Calculated properties

formula, symmetry, system, functional, remark, ΔE_sub [eV]
strontium lanthanum copper telluride (SrLaCuTe3), No. 63, "Zn_Cu, 1 out of 6", DFT (r2SCAN), -, 0.4
NaCl-type neptunium nitride, -, "Hf_Np, 1 out of 16", DFT (LDA), -, -2.2
Ta7NbC8, P2/m, "Si substituting for C (site 4 of 4), 1 in 16", PET-OMAD-S (machine-learned potential), -, 3.2
stannite Cu2CdGeSe4, I-42m, "Rh substituting for Ge, 1 in 4", optB88-vdW, doubtful: it includes the strain energy of another functional's geometry, 1.3
intermetallic MgLa2Sn8, No. 65, "Sb_Sn (site 2 of 3), 1 out of 24", AM05, doubtful: it includes the strain energy of another functional's geometry, -0.1
sodium indium sulfide (Na5InS4), No. 11, "Sn_In, 1 out of 4", DFT (r2SCAN), -, 1.6
beta-molybdenum disilicide, No. 180, "Na_Si, 1 out of 18", r²SCAN+SOC, doubtful: it includes the strain energy of another functional's geometry, 2.8
Tl3VSe4, I-43m, "Cl substituting for Se, 1 in 16", DFT (r2SCAN), -, -0.5
lanthanum platinum palladium boride (La2Pt2Pd4B), No. 139, "Zn_Pt, 1 out of 8", hybrid DFT (HSE06), -, 2.1
Mo4 S4 Se6 W1, -, "Te_Se (site 1 of 6) in a sheet, 1 out of 12", optB86b-vdW, doubtful: it includes the strain energy of another functional's geometry, 0.8
Ca6Pd2Ge, P31m, "Ag substituting for Pd, 1 in 6", DFT-PBEsol, -, 0.7
intermetallic La2Ag3GaAl4, No. 115, "Ge_Ga, 1 out of 4", DFT (r2SCAN), -, 0.1
ScCuHfSe4, Imma, "Co substituting for Cu, 1 in 4", hybrid DFT (HSE06), doubtful: it includes the strain energy of another functional's geometry, 0.1
titanium tantalum carbide (Ti3TaC2), No. 166, "B_C (next to 6 Ti), 1 out of 8", DFT-PBEsol, -, 1.1
C2 La2 N4 O1, No. 15, "Ca_La, 1 out of 8", hybrid DFT (HSE06), -, 4.0
sodium silver indium telluride (NaAgIn2Te4), No. 82, "Pb_Ag, 1 out of 4", DFT-PBEsol, -, 0.7